Crystal	System	Method	Remark	Result
Al vacancy near the SiO2/Al0.25Ga0.75N interface, polar faces of Al0.25Ga0.75N	3.1 Å into the Al0.25Ga0.75N from interface 1, the metal face, (0001), of Al0.25Ga0.75N against SiO2, at a site bonded to 4 N	TASK	one site in one model; a metastable level in HSE06; the defect moves or rebonds away from this site; not converged with the cell's size; the same calculation in HSE06 missed its lab check	E(+3/+2) − E_V, with E_V of Al0.25Ga0.75N 0.81 eV
Se-substituted N dangling bond with two Si back-bonds near the Si3N4/polar Al0.25Ga0.75N interfaces	3.3 Å into the amorphous Si3N4 from interface 1, the metal face, (0001), of Al0.25Ga0.75N against Si3N4	TASK	one site in one model; a metastable level in HSE06; includes a wider rearrangement of the stack; the same calculation in HSE06 missed its lab check	E(0/-1) − E_V, with E_V of Al0.25Ga0.75N 3.66 eV; E(-1/-2) − E_V, with E_V of Al0.25Ga0.75N 3.46 eV